compound	system	method	⟨d(W-W)⟩ to the surface before the kick [Å]	mean length of its Cl–W bonds with the surface prior to the kick [Å]	W–Cl distance inside the group before the recoil kick [Å]	total QTAIM charge of the group prior to recoil [e]	initial Bader charge of the W recoil atom [e]	avg. Bader charge (bonded W neighbors, pre-kick) [e]
initially clean W(110) surface with Cl at a coverage of 1.2 × 10¹⁴ cm⁻²	recoil ejection of WCl from the surface, kick along the outward normal to the group WCl as a whole with ligands that it shared with its neighbours, which has 10 W-W and 2 Cl-W bonds to the surface and whose W lies 1.91 Å below the highest atom, 0.85 nm² cell at 0 K	DFT-r2SCAN	2.90	2.54	2.60	-0.51	0.09	0.03